First-principles data

* Rh(C$_{2}$H$_{4}$)$_{2}$(acac)/purge/O$_{3}$/purge cycle for thermal ALD of Rh on Rh(211), doses: 10 Pa for 2 s then 100 Pa for 10 s, with 5 s purges, acac: acetylacetonate: a mean-field microkinetic model on RPBE//rev-vdW-DF2 (worse than guessing on published processes) (remark: this model missed its lab check; every site acts as a step edge in the model; the model has no sink for the precursor's carbon, so any that stays limits growth; saturation is unsure, as dense layers rebuild the surface; no growth of Rh, with solid RhO2 favoured; that may be false, as this functional puts deposition too far uphill) net growth per cycle (GPC) of Rh at 100 °C 0.031 atoms/nm², net growth per cycle (GPC) of Rh at 200 °C 0.045 atoms/nm²